Calculated properties

According to HSE, Ga3Zn4CuY2 (space group P-4m2, tetragonal) has a density of states within about 0.4 eV of the Fermi energy of 0.277 states/eV per atom.
At the vdW-DF-C09 level, a neutral Ga vacancy (next to 3 As and 1 P) in Ga3Al4P6As (space group R3m) (56-atom cell) (remark: doubtful: the moment doesn't fit the electron count, so bands are partly filled on this k-mesh) shows a M_tot per cell of 1.147 μB and a maximum spin magnetic moment on a single atom of 0.437 μB.
According to HSE, Ga-site Si (next to 4 Sb) in ordered In0.25Ga0.75P0.5Sb0.5 (space group P-4m2, tetragonal) (1 of 12 replaced) (remark: doubtful) has a substitutional energy of 1.60 eV.
According to GGA-PBEsol, the (100) face of ZnPt2MgSr (space group I-4m2, tetragonal) (d_slab = 8.3 Å) has a surface energy σ of 1.12 J/m^2.